Calculated properties

formula; space group; system; method; remark; result
hexagonal gallium(III) nitride (GaN); P63mc; cleavage along a (10-10) plane doped with Sc at Ga sites, wurtzite, 1.51 Sc atoms/nm² (1 per 4 primitive surface cells), charge-neutral supercell, cleaved across an interlayer spacing of 1.84 Å, both faces terminated by Ga and N, Sc at the relaxed surface after cleavage; r2SCAN; may be a surface state; ionization energy from the highest occupied level of the Sc-containing surface 4.93 eV
F on O's site in amorphous In-Zn oxide (In:Zn = 1:3); -; at an O site originally bonded to Zn at 1.92 Å, Zn at 2.15 Å, In at 2.17 Å, In at 2.43 Å; HSE06 (relaxed in HSE06); "a learned potential made the glass; not checked against measurements; one site in one model"; Fermi level, counted upwards from the conduction band minimum, at which the ion takes two electrons and parts into a neutral O vacancy and a distant ion (charge +1) 0.81 eV
clean monoclinic HfO2(001) surface; -; "Ta atom (in Cl4Ta; bonded to 4 Cl, and to 2 O of the surface) of reacted TaCl5 (split into Cl4Ta (on Hf and O) and Cl (on Hf)), adsorbed at a surface density of 0.95 × 10¹⁴ per cm²"; HSE06 ΔSCF on r²SCAN+rVV10 geometries; "not checked against measurements; the surface is metastable, as it has a lower form; other products may be lower; less sure for a transition metal in a compound"; ΔBE(Ta 4f7/2) vs. gas-phase TaCl5 (reference Ta bonded to 5 Cl) -1.48 eV
amorphous InGaZnO_x (In/Ga/Zn molar ratio 1/3/2); -; "H atom (neighbours Ga at 1.67 Å (which has 3 O), Zn at 1.75 Å (3 O); nearest O at 2.79 and 2.94 Å) at an O vacancy holding one H (charge 0; as H on metal; the missing O was bonded to 2 Ga and 1 Zn; nearest metals Ga at 2.0 Å, Zn at 2.0 Å, Ga at 2.1 Å, Ga at 3.4 Å and Zn at 3.9 Å)"; r2SCAN; "not checked against measurements; a learned potential made the glass; this form is never the stable one in HSE06"; "isotropic ¹H HFCC 53.1 MHz; A_min(¹H) (hyperfine principal value of smallest magnitude) 46.9 MHz; second-strongest principal hyperfine coupling to the hydrogen-1 nucleus 48.6 MHz; A_max(¹H) (hyperfine principal value of largest magnitude) 63.8 MHz"